Calculated properties

At the PET-OMat-S (machine-learned potential) level, Ni substituting for Ti in TiAu4 [C2/m] (1 in 6) shows a ΔE_sub of 1.83 eV.

At the HSE06+D3(BJ) level, Sb substituting for Se (site 2 of 3) in ordered In0.25Ga0.75Te0.25Se0.75 [P3m1, No. 156] (1 out of 12) (remark: doubtful: it includes the strain energy of another functional's geometry) shows a ΔE_sub of 1.93 eV.